DFT results

| crystal | case | functional | remark | ¹⁷O quadrupole coupling constant (C_Q) [MHz] |
|---|---|---|---|---|
| amorphous InGaZnO4 of low density (4.75 g/cm³) | O atom (bonded to 2 In and 1 Ga at 1.82 to 2.17 Å), defect-free, quenched sample 5 | r2SCAN with semicore states | such values missed their lab check; a learned potential made the glass | 4.90 |